DFT results

crystal & symmetry & case & theory & remark & result & lab value \\
\hline
ZrSnS4 & P2/m & at 2 GPa & PBE+D3(BJ) & - & volume per atom 21.1 A^3/atom & - \\
tetragonal WS3 & P4/nmm & - & PET-OMAD-S (machine-learned potential) & - & volume per atom 28.4 A^3/atom & - \\
rock-salt PbSe & Fm-3m & - & PBE & without LO-TO splitting & maximum zone-center phonon frequency (no LO-TO splitting) 31 cm⁻¹ & zone-centre TO phonon = 5.4 meV (far-infrared reflection) \\
Sc2InAlN4 & Cmmm & - & GW (G0W0@PBE) & - & calculated smallest direct gap 1.803 eV & - \\
orthorhombic ZrPdSi2 & Pmc21 & - & PW91 & - & E_f -0.48 eV atom⁻¹ & - \\
monoclinic GeSiN2O & Cm & - & PBE & - & calculated energy gap 3.41 eV & - \\
Ti3Hf & P63/mmc & on the lattice of Ti3Al & revPBE & - & DOS within ~0.2 eV of EF 0.973 states/eV per atom & - \\
CrFeO3 & R-3 & +2.4% uniaxial strain along [0001], other dimensions held & PBE & - & net spin moment 0.40 Bohr magnetons per atom & - \\